Calculated properties

With r2SCAN, we obtain for TmTa₃B₈ (space group P6/mmm) a volumetric mass density of 11.53 g cm⁻³, a signed distance to the hull of all other phases (positive above) of 28 meV per atom and a density of states at the Fermi energy of 0.19 per eV per atom.

With r2SCAN, we obtain for kesterite Ag₂ZnGeS₄ (space group I4̄) a volumetric mass density of 4.66 g cm⁻³, a signed distance to the hull of all other phases (positive above) of -19 meV per atom and an E_coh of 3.33 eV/atom. Experimentally, Ag2ZnGeS4 (tetragonal) has a density of 4.6799 g/cm³ (calculated from X-ray lattice parameters).